Formula & Space group & Case & Method & Remark & Result \\
\hline
gaseous InH(OH2) & - & name: aquahydridoindium & binary-encounter-Bethe (BEB) theory on G0W0 levels//ωB97X-D3(BJ) & not checked against measurements & electron energy at the peak of the ionisation cross section 71 eV \\
hydroxyl-terminated wurtzite ZnO(0001) with bridging OH at a surface density of 5.6 nm⁻² & - & N atom (bonded to 2 C and Hf, and to Zn of the surface; one of 2 alike) of intact adsorbed Hf(NMe2)4, θ = 0.92 nm⁻² & PBEsol ΔSCF on r2SCAN+rVV10 geometries & its lab check passed, but had no case like this; the slab has an unscreened polarization field; the slab's own field lowers the top's lines by roughly 0.2 eV against the substrate's; a bond of the surface opens & N 1s BE (vs. E_vac of the adsorbate-free surface, one-point calibration to experiment) 401.45 eV \\
indium zinc oxide (amorphous, 2 In per 1 Zn) & - & O atom (bonded to 3 In and 1 Zn; 3.99 Å from the defect) at interstitial H (charge -1; as H on metal; nearest metals In at 1.9 Å, In at 1.9 Å, In at 2.5 Å, In at 3.1 Å and In at 3.4 Å) & LAK on r2SCAN geometries & such values missed their lab check; a learned potential made the glass; the structure isn't a minimum in HSE06; usually not the lowest form at this charge; includes a lasting rearrangement of the glass; the sign means little, as η is near 1 & NQCC C_Q for ¹⁷O 2.41 MHz \\
Ni & Fm-3m & free-standing 1.84 nm thick (110) film, 15 atomic layers & DFT (PBEsol) & - & largest local magnetic moment on any atom 0.75 μB; lowest site magnetic moment (largest moment taken as positive) 0.60 μB; net total of the atom-resolved magnetic moments (15-atom cell) 9.63 μB \\
4H-SiC & - & S_C–Be_Si complex, 4H polytype, charge +1, spin 1/2, on the hexagonal site of Si and the quasi-cubic site of C, about C1 symmetry, nucleus: Si with 4 C at 1.87 to 1.89 Å, 1.87 Å from the atom with the most spin, the higher in isotropic coupling's size of 2 such & r2SCAN on HSE06 geometries & the isotropic part lacks core polarization & A_iso(²⁹Si) 22.4 MHz; ²⁹Si dipolar hyperfine coupling T (A∥ = a_iso + 2T) -0.75 MHz \\
Pt_4 supported on β-Si3N4 (10-10) with 4.5 NH2 per nm² and 4.5 NH per nm² & - & lowest total energy among the structures sampled, no cluster-surface reaction & r2SCAN+rVV10 & this method missed its lab check; an atom lies within the surface; rests on an intact structure that is metastable against reacting with the surface; the flat form isn't level & cluster binding energy per atom vs. separated adatoms on the surface (positive = bound) 1.40 eV \\
CoCp2 adsorbed on fluorinated monoclinic ZrO2(-111), with 18.0 F per nm² & - & adsorbed as the whole molecule, 0.75 per square nanometre & r2SCAN+rVV10 & the gap nearly closes, so it's sensitive to the cell and method; the surface is metastable, as it has a lower form; a bond of the surface opens & q_ads (Bader, net) 0.97 e; adsorbate-induced shift of the vacuum level -2.72 eV; unsigned net spin moment of the adsorbate by Hirshfeld population analysis 0.00 μB \\
AlF3 & - & primary knock-on fluorine atom, α-AlF3 structure, PKA bonded to 2 Al, 176-atom cell, T = 0 K, PKA direction [-0.81 -0.19 1 0.1], 79° off the closest bond direction, path passing 0.8 Å from the F atom 3.3 Å downstream & r2SCAN molecular dynamics & - & peak kinetic energy of any non-PKA atom (32.6 eV recoil) 11.6 eV; peak kinetic energy of any non-PKA atom (35.7 eV recoil) 12.8 eV \\
[Au(C2H3O2)2]⁻ dissolved in water & - & linear, singlet, ligand bound by 2 carboxyl O; ligand, in any protonation state: acetate & B3LYP-D4/C-PCM with 12 explicit outer waters & - & average Au–O(carboxyl) bond length 2.044 Å; number of H-bonds donated by the solute to the outer waters 0.00; number of H-bonds accepted from outer-shell waters 6 \\
amorphous indium gallium zinc oxide with an atomic ratio of In:Ga:Zn = 1:3:2 & - & Zn atom (bonded to 4 O; 2.27 Å from the defect) at interstitial H (charge +1; as a hydroxyl; nearest metals Zn at 2.3 Å, Ga at 2.3 Å, Zn at 2.8 Å, Ga at 2.9 Å and Ga at 3.0 Å) & DFT (r2SCAN) & such values missed their lab check; a learned potential made the glass; includes a lasting rearrangement of the glass & C_Q(⁶⁷Zn) 12.8 MHz; quadrupolar asymmetry parameter η_Q 0.40 \\
Sc,Mo-codoped polar orthorhombic HfO2 (Pca2₁) with 12.5% Sc and 6.25% Mo on the cation sites & - & unstressed, a single quasi-random Hf26Sc4Mo2O64 supercell, uniform P reversal in which polar and spacer layers trade places & DFT (PBEsol) & the same calculation in r2SCAN+rVV10 missed its lab check; another path to the same state is lower; real films switch at far lower fields & forward-switching intrinsic E_c, from the steepest gradient of the energy–polarization path 11.7 MV/cm; ideal coercive field from the steepest point of the switching energy profile, backward 14.7 MV/cm \\
TiAl3 & I4/mmm & Ar trapped at a vacancy of Ti, Ar next to 12 Al & DFT (r2SCAN) & rough, from a coarse k-mesh & trace of the relaxation volume tensor 16.3 Å³ \\
HI* → H* + I* on Si-terminated NbSi2(10-12) with 7.8 F/nm² precoverage & - & surface cell area 1.53 nm² & RPBE//rev-vdW-DF2 & the surface itself rearranges; the layer rearranges into a lower form than its reference; the layer has a lower arrangement that the search missed; the barrier may be too high, as the path starts above the reactants' lowest state; counts from the reactant's rearranged layer; the top may be too high, as its layer is in a higher form than the reactant's; the reactant is unbound in this method, so this means little & forward activation barrier from the adsorbed reactant 0.80 eV \\
a-InGaZnO4 cooled at a rate of 3 × 10¹² K/s & - & O atom (neighbours Ga at 1.77 Å (which has 3 O), Ga at 1.83 Å (4 O), Zn at 2.08 Å (5 O); 3.12 Å from the defect) at an O vacancy (charge +2; the missing O was bonded to 1 In, 1 Ga and 1 Zn; nearest metals In at 2.1 Å, Ga at 2.4 Å, Zn at 2.7 Å, Ga at 3.6 Å and Ga at 3.7 Å), 1 eV smearing, energy calibration from the experimental ZnO peak position & r2SCAN with half a core hole & such values missed their lab check; a learned potential made the glass; includes a lasting rearrangement of the glass & onset energy of the oxygen K-edge NEXAFS spectrum at the 0.25 Mb level 531.44 eV; centroid energy of the O K-edge absorption spectrum between 528 and 548 eV 539.18 eV; photon energy of the 1st of 3 absorption maxima at the oxygen K edge 537.9 eV; O K-edge absorption peak energy (2nd of 3 peaks) 543.2 eV; energy position of peak 3 of 3 in the O K-edge absorption spectrum 545.4 eV \\
B/P co-doped amorphous silica (3 B and 2 P per 14 Si, Si28B6P4O75 supercell) & - & reaction B-O + H2S → B-SH + H-O of one molecule with one B-O bond, local environment of one typical 1.36 Å bond: 3 O around the attacked B, 1 B and 1 Si around the departing O, with a 137° bond angle at the latter & r2SCAN+rVV10 & this method missed its lab check on reaction energies; the glass is a bond-switching model; the attacked bond doesn't fully break & ΔG_rxn (25 °C, each gas at 1 bar) 1.54 eV; ΔG_rxn (400 °C, each gas at 1 bar) 2.21 eV; ΔG_rxn (900 °C, each gas at 1 bar) 3.05 eV \\
amorphous Ga-Zn oxide (Ga:Zn = 1:5) & - & Zn atom (bonded to 4 O; 3.88 Å from the defect) at interstitial H (charge -1; as a hydroxyl; nearest metals Zn at 2.4 Å, Zn at 2.4 Å, Zn at 2.5 Å, Ga at 2.6 Å and Zn at 2.8 Å) & HSE06 on r2SCAN geometries & such values missed their lab check; a learned potential made the glass; metals trap two of the electrons, and in HSE06 such forms are almost never as stable as charge +1 & C_Q(⁶⁷Zn) 19.0 MHz \\
Si-site vacancy in the interface region of Al2O3 on a 4H-SiC(0001) substrate & - & distance 5.9 Å into the 4H-SiC layer from interface 1, 4H-SiC Si-face (0001) / Al2O3, site with 4 bonds to C & hybrid DFT (HSE06) & one site in one model; the defect moves or rebonds away from this site; this method missed its lab check; includes rebonding & vertical transition level for charge 0 to -1 above the VBM of 4H-SiC 2.87 eV; energy gained by relaxing the defect in charge state -1 from the geometry of charge state 0 0.80 eV; vertical transition level for charge -1 to 0 above the VBM of 4H-SiC 1.04 eV; energy gained by relaxing the defect in charge state 0 from the geometry of charge state -1 1.03 eV; total mass-weighted displacement, 0/-1 9.3 amu^½ Å \\
the aqueous equilibrium [Ag(H2O)5]⁺ + Br⁻ ⇌ [AgBr(H2O)2] + 3 H2O & - & - & DLPNO-CCSD(T)/CBS//B3LYP-D4 plus ωB97M-V/SMD solvation with no outer waters & the same calculation in ωB97M-V/SMD missed its lab check; the method's mean absolute error on like measurements is 9.5 log units; a structure keeps a stray imaginary mode & log K for binding at 25 °C 15.9 \\
indium zinc oxide (amorphous, 1 In per 3 Zn) & - & Zn atom (bonded to 4 O; 3.37 Å from the defect) at an O vacancy (charge +2; the missing O was bonded to 4 Zn; nearest metals Zn at 1.5 Å, Zn at 1.9 Å, Zn at 2.8 Å, Zn at 2.9 Å and Zn at 3.0 Å) & DFT (r2SCAN) & not checked against measurements; a learned potential made the glass; includes a lasting rearrangement of the glass; without the cell's charged background, about 0.2 eV higher per unit of positive charge; with the core hole its sign may differ & Zn 1s XPS binding energy shift (initial-state approximation) referenced to the mean of all Zn sites in the defect-free film 0.14 eV; Zn 1s binding energy shift in the initial-state approximation, relative to the same atom without the defect 0.45 eV \\
adsorbate-free Ir (111) facet & - & C atom (in C8H13Pt; bonded to H and 2 C, and to Ir of the surface; one of 2 alike) of the adsorbed product of the step Pt(MeCp)Me3 → Pt(MeCp)Me2* + Me*, θ = 0.98 nm⁻² & RPBE ΔSCF on r2SCAN+rVV10 geometries & not checked against measurements; the product may have lower forms & core-level C 1s binding-energy shift (relative to C bonded to H, 2 C and Pt in gaseous Pt(MeCp)Me3, C-C 1.43 Å, C-Pt 2.33 Å, after adding the adsorbate-free surface's work function) -0.87 eV \\
TiC & Fm-3m & Os_C defect & RPBE on r2SCAN geometries & not checked against measurements & solution energy of Os relative to bulk Os and diamond 6.62 eV \\
As substituting for Si at the coincidence interface of Pnma NiSi(010) with Ta-terminated WC-type TaN(0001) & - & solute occupying an Si site 3.0 Å from the interface plane, one per 1.42 nm², surface cells matched 5:19, rotated by 7.4°, TaN strained 3.5% and -3% & DFT (r2SCAN) & not checked against measurements; an idealized interface, with no sites tried inside the TaN & E_seg relative to a substitutional site in bulk NiSi (negative if bound) -0.22 eV \\
Al2 supported on trimethylsilylated α-cristobalite SiO2(101) with OSiMe3 and OH surface densities of 2.4 and 2.4 nm⁻², respectively & - & not reacted with the substrate & DFT (PBEsol) & the same calculation in r2SCAN+rVV10 missed its lab check; may include a change of the surface itself; an atom lies within the surface; the flat form isn't level & heaped or upright minus flat-lying energy difference -0.20 eV \\
gallium zinc oxide (amorphous, 5 Ga per 1 Zn) & - & O atom (bonded to 3 Ga at 1.89 to 1.97 Å), melt-quench model no. 4, without defects & DFT (r2SCAN) & such values missed their lab check; a learned potential made the glass; the sign means little, as η is near 1 & NQCC C_Q for ¹⁷O -4.35 MHz; quadrupolar asymmetry parameter η_Q 0.98 \\